First-principles data

With r2SCAN+U, we obtain for CaCdUF₈ (space group I4̄m2, No. 119) a magnitude of the U spin magnetic moment with spin-orbit coupling of 1.62 Bohr magnetons and a spin contribution to the total magnetic moment with SOC of 1.90 μB per formula unit.
With r2SCAN, we obtain for Rb2ReO2F4 (space group Cmc21) a rubidium 4p occupation number per atom of 6.0, a DOS-weighted average of E − E_VBM over occupied Rb 4p states of -10.46 eV, a rhenium 5d occupation number per atom of 4.0, a DOS-weighted average of E − E_VBM over occupied Re 5d states of -6.14 eV, an oxygen 2p occupation number per atom of 4.7 and a DOS-weighted average of E − E_VBM over occupied O 2p states of -4.46 eV.
Calculations on BaCr(PO₄)₂ (space group P3̄, No. 147) with r2SCAN+U yield a mn* parallel to the (001) plane of 1.6 mₑ and an electron mass parallel to the c-axis of 27 mₑ.
With HSE06, we obtain for LaTaO3(TeO3) (space group P-1) a computed direct band gap of 4.91 eV, a computed band gap with SOC of 4.85 eV and a computed lowest direct energy gap with spin–orbit effects of 4.87 eV.
With HSE06, we obtain for Fr₃CuF₆ (space group P1̄, No. 2) a computed band-gap energy of 4.13 eV.
Calculations on C₁₂H₁₀Cl₃NO₃S (space group P2₁/m, No. 11) with r2SCAN+rVV10 yield a carbon 2p occupation number per atom of 2.8, a DOS-weighted average of E − E_VBM over occupied C 2p states of -4.65 eV, a hydrogen 1s occupation number per atom of 0.6, a DOS-weighted average of E − E_VBM over occupied H 1s states of -6.20 eV, an oxygen 2p occupation number per atom of 4.9 and a DOS-weighted average of E − E_VBM over occupied O 2p states of -3.01 eV.
Calculations on Ba₂Sr₂Fe₄O₁₁ (space group Cmmm, No. 65) with HSE06 yield a size of the largest magnetic moment inside any iron atomic sphere of 3.78 Bohr magnetons and a size of the largest magnetic moment inside any oxygen atomic sphere of 0.15 Bohr magnetons.
Calculations on MnP₂S₆ (space group C2/c, No. 15) with r2SCAN yield a conduction-band effective mass of 2.10 mₑ.
With r2SCAN+rVV10, we obtain for C12H10Cu3I3N6 (space group P-1) an average Bader volume of Cu of 15.7 Å³, an average Bader volume of C of 9.4 Å³, an average Bader volume of N of 12.9 Å³, an average Bader volume of H of 6.0 Å³ and an average Bader volume of I of 45.4 Å³.
With HSE06, we obtain for C13H12O4 (space group P21) a computed band-gap energy of 3.78 eV.
Calculations on RbKSn₂As₂ (space group P3m1, No. 156) with r2SCAN+rVV10 yield a rubidium 4p occupation number per atom of 6.0, a DOS-weighted average of E − E_VBM over occupied Rb 4p states of -12.34 eV, a potassium 3p occupation number per atom of 6.0, a DOS-weighted average of E − E_VBM over occupied K 3p states of -14.86 eV, a tin 5s occupation number per atom of 1.6 and a DOS-weighted average of E − E_VBM over occupied Sn 5s states of -6.68 eV.
With r2SCAN+rVV10, we obtain for C5H6FN3O3 (space group P21/m) an a-axis electron effective mass of 2.4 mₑ, a conduction-band effective mass along b of 5.1 mₑ and an electron mass parallel to the c-axis of 18 mₑ.
With r2SCAN, we obtain for GdRh₃Si₂ (space group P6/mmm, No. 191) a shear modulus of 108 GPa, a modulus of elasticity in tension of 272 GPa, a Poisson's coefficient ν of 0.26, a theoretical density of 9.04 g/cm3, a bulk modulus of elasticity of 187 GPa and a Ranganathan–Ostoja-Starzewski anisotropy index of 0.07.
Calculations on TaZnGa₂ (space group P4/mmm, No. 123) with r2SCAN yield a L* of 75, an a* value of 4, a b* value of 6 and a C*ab of 7.
Calculations on BaLu₂Si₃O₁₀ (space group P2₁/m, No. 11) with r2SCAN shifted to the HSE06 gap yield a b-axis refractive index at 589 nm of 1.74, a principal refractive index at 589 nm (axis inclined 44° to c) of 1.75 and a refractive index at 589 nm for light polarized at 27° to a of 1.76.
Calculations on Co3Sn2 (space group Pnma) with r2SCAN yield a volume of 15.3 Å³/atom.
With r2SCAN+rVV10, we obtain for Bi₂AsS (space group R3̄m, No. 166) an ε2^inter(0.5 eV) of 99, an ε2^inter(0.75 eV) of 39, an ε2^inter(1 eV) of 17, an ε2^inter(1.25 eV) of 22, an ε2^inter(1.5 eV) of 42 and an ε2^inter(2 eV) of 49.
Calculations on ErTiGe (space group P4/nmm) with r2SCAN yield a local magnetic moment on Er excluding 4f moments of -0.14 Bohr magnetons and a local magnetic moment on Ti excluding 4f moments of 0.72 Bohr magnetons.
Calculations on Au5Ge (space group C2) with r2SCAN yield an Au–Ge nearest-neighbor distance of 2.81 angstrom and a shortest Au–Au distance of 2.88 angstrom.
Calculations on TiNbC₂ (space group P4/mmm, No. 123) with r2SCAN yield a titanium electric field gradient (Vzz) of -0.20 ×10²¹ V/m², an electric field gradient asymmetry η at the titanium nucleus of 0.00, a magnitude of the Ti quadrupole coupling constant of 1.20 MHz, a highest NQR transition frequency for Ti of 0.257 MHz, a niobium electric field gradient (Vzz) of -1.18 ×10²¹ V/m² and an electric field gradient asymmetry η at the niobium nucleus of 0.00.
Calculations on Rh₂TeSeBr₂ (space group Cm, No. 8) with r2SCAN+rVV10 yield an avg. Bader charge (Rh) of 0.26 e, an avg. Bader charge (Te) of 0.38 e, an avg. Bader charge (Se) of -0.11 e and an avg. Bader charge (Br) of -0.39 e.
With r2SCAN+rVV10, we obtain for Sr2CaP2 (space group Ibam) an avg. Bader charge (Sr) of 1.42 e, an avg. Bader charge (Ca) of 1.33 e and an avg. Bader charge (P) of -2.09 e.
With r2SCAN, we obtain for Pt2InSb (space group P-6m2) a ρλ along the worst axis of 23.4 ×10⁻¹⁶ Ω m².
Calculations on KTl2Rh3F12 (space group R-3m) with r2SCAN yield a conduction-band effective mass of 3.80 mₑ.